Simulation summary

formula & space group & case & method & remark & result \\
\hline
alpha-Ta5Si3 & I4/mcm & r2SCAN structure & HSE06 + Boltzmann transport with a constant mean free path & not checked against measurements & three-axis average of the transverse orbital MR at a field-mean free path product of 100 T nm 3.5 %; three-axis average of the transverse orbital MR at a field-mean free path product of 1000 T nm 63 %; orbital contribution to the longitudinal magnetoresistance at Bλ = 100 T nm, averaged over x, y and z 1.9 %; orbital contribution to the longitudinal magnetoresistance at Bλ = 1000 T nm, averaged over x, y and z 28 % \\
TaCl2⁺ + OH + 2e⁻ channel in electron ionization of gas-phase TaCl2(OH) & - & - & PBE0-D3(BJ)//ωB97X-D3(BJ) & not checked against measurements; a ground state's spin is unsure & thermodynamic threshold (T = 0 K) 13.01 eV \\
amorphous HfO2 with 6.7 F per nm² & - & reaction HfCl4* → Hf vacancy + HfCl4(g) at a top Hf atom (originally bonded to 5 F and 1 O), 1.19 nm² cell & rev-vdW-DF2//r²SCAN+rVV10 & not checked against measurements; a state may be metastable; one patch of a glass that a learned potential made; the surface is metastable, as it has a lower form & etch product desorption energy 3.26 eV \\
non-crystalline TiO2 with 4.1 surface OH groups per square nanometer & - & reaction O-H* + Ru(chd)(CO)3 → O-Ru(CO)3(chd·H)* (Ru(chd)(CO)3 = tricarbonyl(1,3-cyclohexadiene)ruthenium), surface cell area 1.46 nm² & optB88-vdW//r²SCAN+rVV10 & r2SCAN+rVV10 missed its lab check on barriers; one patch of a glass that a learned potential made & activation barrier from the adsorbed state 0.90 eV; apparent activation energy relative to the separated reactants -0.22 eV \\
the reactant complex of the gas-phase reaction HfCpCl3 + SiF(OH)(OSiH3)2 → Hf(OSiF(OSiH3)2)CpCl2 + HCl & - & singlet; second reactant: a molecular model of a silanol beside a fluoride; surface modeled: silica & r²SCAN-D4//ωB97X-D3(BJ) & not checked against measurements & H_rel (298 K, separated reactants as zero) -49.5 kJ/mol \\
(0001)-oriented α-Al2O3 with its surface hydroxylated to 15.3 bridging OH per nm² & - & C atom (bonded to 3 H and O; one of 4 alike) of intact adsorbed Sn(OMe)4, surface concentration Γ = 0.73 nm⁻² & HSE06 ΔSCF on r²SCAN+rVV10 geometries & its lab check passed, but had no case like this & BE(C 1s) relative to E_vac of the surface prior to adsorption (single-line experimental calibration) 290.57 eV \\
(101) surface of α-cristobalite SiO2 with 4.9 fluorine atoms per square nanometer & - & etch step (*O)SiF3 + HCl(g) → *OH + SiClF3(g) (HCl breaking the last Si-O back bond; once the site has reacted with 2 HF), cell area 1.63 nm² & HSE06-D3(BJ)//r²SCAN+rVV10 & - & lowest unoccupied orbital energy ε_LUMO of the slab relative to E_vac (post-step, any volatile product removed) -2.08 eV \\
TiN(001)–amorphous HfO2–TiN(001) junction with O added at an areal density of 5.2 nm⁻² & - & Ti atom (bonded to 5 N at 1.99 to 2.25 Å and 1 O at 2.06 Å; bonded to the added N; in the electrode's outer plane) at interstitial N (1.2 Å outside the electrode's outer plane) in a stack & PBEsol ΔSCF on r²SCAN geometries & atoms' shifts narrowly missed their lab check; one small model of the interface; the stack has a lower, rebuilt form; includes a wider rearrangement of the stack & Ti 2p3/2 binding energy relative to the Fermi level, calibrated to one measured line 456.02 eV; Ti 2p core-electron binding energy (CEBE) minus its mean inside the electrode without the defect 0.52 eV; Ti 2p binding energy shift due to initial-state effects, relative to the line averaged over the electrode interior before the defect is introduced 0.33 eV; contribution of final-state effects to the titanium 2p XPS shift from the mean peak position inside the electrode of the defect-free system 0.19 eV \\
elementary step Al(CH3)2Cl* → Al(CH3)2* + Cl* on the Al-terminated (001) surface of θ-phase CuAl2 at a preadsorbed N coverage of 10.9 nm⁻² & - & supercell area of 1.46 nm² & optB88-vdW//rev-vdW-DF2 & the same calculation in rev-vdW-DF2 missed its lab check on clean surfaces' barriers; the surface itself rearranges; may include a further rebuilding of the surface & transition-state energy relative to the adsorbed reactant 0.87 eV; reverse activation energy relative to the separately adsorbed products 0.12 eV \\
atomic O adsorbed on Rh(111) precovered with 5.7 CO per nm² & - & 1.57 nm² cell & optB88-vdW//rev-vdW-DF2 & the same calculation in rev-vdW-DF2 missed its lab check on clean surfaces; the clean surface's cell may differ in width & change in adsorption energy relative to the clean surface (positive = weaker binding) 0.20 eV \\
reaction IrFCl3(g) + e⁻ → IrFCl2(g) + Cl⁻(g) & - & - & r²SCAN-D4//ωB97X-D3(BJ) & not checked against measurements & thermodynamic threshold (T = 0 K) -0.72 eV \\
CHF3 on clean amorphous InGaZnO4 & - & molecularly adsorbed at 0.86 per nm² & HSE06-D3//r²SCAN+rVV10 & not checked against measurements; one small patch, and a learned potential made the glass & adsorption energy (negative if bound) -0.62 eV \\
gaseous MoO2H & - & name: hydridodioxomolybdenum & B2GP-PLYP-D3(BJ)//ωB97X-D3(BJ) & not checked against measurements & IE_v 8.88 eV; adiabatic IE with rearrangement upon ionization 8.22 eV; VEA 1.49 eV; EA_ad 2.03 eV \\
Σ85 (760)[001] symmetric tilt grain boundary in fcc Ir & - & - & r2SCAN & a lower structure may exist & closest Ir-Ir approach 2.49 Å \\
wurtzite-structure AlN with 16.7% of its cation sites occupied by Gd & - & (0001) film, +3% biaxial strain, one Al40Gd8N48 SQS, single-domain & r²SCAN+rVV10 & - & e33^clamped-ion -0.37 C/m²; e33 − e33^(0), with e33^(0) the clamped-ion term 2.52 C/m²; elastic stiffness coefficient C33, clamped-ion contribution 374 GPa \\
gas-phase abstraction pathway from RhCl(CO)2 + H to Rh(CO)2 + HCl & - & - & ωB97X-D3(BJ) & - & charge on Rh in the first product from Hirshfeld population analysis 0.03 e; newly formed H–Cl bond distance in product 2 1.28 Å; H-Cl Mayer BO (bond formed, product 2) 0.99 \\
a free-standing (010) film of 6 cation layers cut from polar orthorhombic (Pca21) Hf0.5Zr0.5O2 & - & polar axis c, Hf and Zr in alternate planes, with 2 HCl taken up on each face per 27 Å² cell & r²SCAN+rVV10 & not checked against measurements & separation of cation layers 1 and 2 (layer 1 outermost, mean of the two faces) 2.299 Å; separation of cation layers 2 and 3 (layer 1 outermost, mean of the two faces) 2.695 Å; separation of cation layers 3 and 4 (layer 1 outermost, mean of the two faces) 2.333 Å \\
c-diindium trioxide & - & Ge substituting for In next to N substituting for O (GeIn–NO), charge 0, on the In site with 6 O at 2.18 Å, atom: In with 1 N at 2.15 Å and 5 O at 2.15 to 2.26 Å, 2.1 Å from the defect & PBEsol ΔSCF on r²SCAN geometries & such values missed their lab check, which had only other elements & In 3d BE shift referenced to the same crystallographic site in the pristine host -0.24 eV; In 3d BE shift referenced to the mean over In sites in the pristine host -0.23 eV \\
AlN(10-10), with one NH2 on each top Al and one H on each top N, after adsorbing 1.1 HCl per nm² & - & 0.93 nm² supercell & rev-vdW-DF2//r²SCAN+rVV10 & - & vacuum-level shift ΔE_vac from the unmodified surface, with the slab-interior potential as reference 0.44 eV \\
hafnium ad-atom on a single freestanding sheet of 2H-phase WS2 & - & - & r²SCAN+rVV10 & the same atoms are lower as another defect; not checked against measurements & binding energy of the free neutral atom to the sheet (positive if bound) 2.18 eV \\
[In(C2H6O2)(H2O)5]³⁺(aq) & - & octahedral, singlet, ligand bound by 1 alcohol OH, protonated at alcohol O and coordinated alcohol O; ligand, in any protonation state: ethylene glycol & B3LYP-D4/C-PCM with no outer waters & - & bond length from In to the ligand's alcohol OH 2.223 Å; d_min(In–OH2) 2.188 Å; longest In–OH2 bond length 2.203 Å \\
Pd lattice-matched in-plane to an Mo(110) substrate & - & - & rev-vdW-DF2 & the same calculation in r2SCAN+rVV10 missed its lab check on wetting & energy per atom to add ML 1, referenced to strain-free bulk metal (negative if wetting) -0.78 eV; formation energy per atom of monolayer 2 relative to the unstrained bulk metal 0.04 eV; formation energy per atom of monolayer 3 relative to the unstrained bulk metal 0.13 eV; Δγ = (EML/sub − E_sub − N E_bulk)/A -1.78 J m⁻²; cohesive energy per atom of the first monolayer on the substrate, including film–substrate bonding, vs. free atoms (positive = bound) 4.80 eV; overlayer-to-subsurface energy difference per atom, E_sub − E_surf, for the first ML capped by one substrate layer 1.00 eV \\
bare Ru(0001) & - & surface Ru atom (bonded to 9 Ru, and to S of the adsorbate; 0.1 Å above the adsorbate-free surface's top heavy atom; one of 2 alike) beside intact adsorbed MeSH, coverage 0.99 per nm² & r²SCAN+rVV10 & at best metastable, as a reacted form is lower & min. Ru-Ru bond distance 2.62 Å; d_max(Ru–Ru) 2.76 Å; Ru–S bond length to the adsorbate 2.31 Å \\
the aqueous cleavage of the Si-O bond of Si(OH)3-OSi(OH)3 (a cluster model of SiO2) by acid hydrolysis with H3O⁺ & - & 4 further explicit waters, etchant at 1 mol/L, associative path & ωB97M-V/C-PCM//B3LYP-D4 & this method missed its lab check; probably too high, as the hydronium must stay beside the bond & Gibbs free energy of association of the separated reactants into the reactant complex at 25 °C 12.7 kJ/mol; ΔG of TS1 for Si-O bond formation at 25 °C with respect to the separate reactants 63.5 kJ/mol; ΔG(INT1, adduct) at 25 °C relative to separated reactants 61.6 kJ/mol; Gibbs energy ΔG of the 2nd intermediate (addition complex) relative to the infinitely separated reactants at 25 °C 70.2 kJ/mol; G_rel of the 3rd intermediate (adduct, T = 25 °C, zero at isolated reactants) 81.6 kJ/mol; ΔG(TS4) vs. separated reactants (Si–O cleavage, 25 °C) 81.2 kJ/mol \\